r2SCAN+rVV10 predicts that Ba4Be3SiO6N2 [C2] has a cell volume per atom of 13.5 Å^3/atom.